Crystal & Space group & System & Functional & Result \\
\hline
Hf5N6H2 & P-3m1 & - & DFT-r2SCAN & volume 10.9 Å³ per atom \\
CdZn$_2$Sn$_3$O$_9$ & No. 158 & - & DFT-r2SCAN & shear modulus 81 GPa; Young's modulus 213 GPa \\
orthorhombic CaVO3 & Pnma & no spin & DFT-r2SCAN & volume 10.6 Å³ per atom \\
AsS$_2$ (12$\bar{1}$) surface & No. 4 & - & r2SCAN+rVV10 & surface energy 0.24 J/m² \\